Calculated properties

formula, case, theory, remark, "initial-state average ICOHP of the back bonds to Ru left unbroken, for surface Ru that gains 1 added Cl neighbours [eV]", "back-bond strength as mean ICOHP after modification, intact Ru–Ru bonds of surface Ru bonded to 1 added Cl [eV]"
"Ru(101̄0) slab, initially bare, with Cl surface coverage of 17.4 atoms per square nanometre", "periodic surface cell, 0.92 nm² in area", r²SCAN+rVV10, "a rebuilt layer, which a real surface needn't reach; from a provisional projection; its electronic state is in doubt; r2SCAN+rVV10's magnetism here may be an artefact", -1.54, -1.58